Calculated properties

DFT-HSE06 gives Na2CaGeO4 in Pmn2_1 a calculated VBM–CBM gap of 4.97 eV.
r²SCAN+rVV10 gives a (010) slab of CsGaTe2 in C2/c an ionization potential (IP) of 4.47 eV.
DFT-r2SCAN gives BaSrO2 in R-3m a density of 5.57 g/cm^3, an energy above the convex hull of competing phases of 23 meV per atom and an E_coh per atom of 5.22 eV/atom.
DFT-r2SCAN predicts that La2InAlO6 in P2_1/c has a ΔH_f of -3.17 eV/atom.
RPBE predicts that a (11-21) slab of PrPdTl in P-62m has a carbon adsorption energy calculated with the RPBE functional of 3.24 eV, a RPBE adsorption energy of CH3 of 0.76 eV and a RPBE adsorption energy difference ΔE_C − ΔE_CH3 of 2.49 eV.
DFT-r2SCAN gives CsHf12N15 in P-31m a total magnetic moment per atom of 0.00 μB/atom.
r²SCAN+rVV10 predicts that CsSc17Hf5Se24S12 in P1 has a density of 4.82 g/cm^3, an energy above the convex hull of competing phases of 29 meV per atom and an E_coh per atom of 5.44 eV/atom.
DFT-r2SCAN gives ZrGeO3 in R-3 a modulus of rigidity (G) of 20 GPa and an E of 51 GPa.
DFT-r2SCAN predicts that Ni3Ir3B5 in Cmcm has a total magnetic moment per atom of 0.00 μB/atom.
DFT-r2SCAN predicts that Sc17TaMo2TcO36 in P1 (remark: the magnetic order is undecided) has a maximum local moment m_max of 1.71 μB.
DFT-HSE06 predicts that BaBeSiO2F4 in P2_1 has a calculated VBM–CBM gap of 7.59 eV.
DFT-r2SCAN gives Pt3In5 in R-3m a modulus of rigidity (G) of 28 GPa and an E of 78 GPa.
DFT-r2SCAN predicts that KSnP in P6_3mc has a density of 3.50 g/cm^3, an energy above the convex hull of competing phases of 20 meV per atom and an E_coh per atom of 2.94 eV/atom.
DFT-r2SCAN gives Na2MgAl10O16F2 in P3m1 a volume of 11.4 Å³/atom.
DFT-r2SCAN predicts that GdGa18B5N24 in P1 has a bulk modulus K of 186 GPa.
DFT-r2SCAN gives HfSeS in P-3m1 a density of 6.42 g/cm^3, an energy above the convex hull of competing phases of 7 meV per atom and an E_coh per atom of 5.64 eV/atom.